First-principles data

A (10-10) film of zinc telluride (about 7 Å thick, with Se for the outermost Te) was studied in PBEsol+D3, where its electron affinity equals 3.65 eV.

Within PBEsol, a sheet of SnSSe (remark: doubtful) is found to have an electron affinity of 5.39 eV.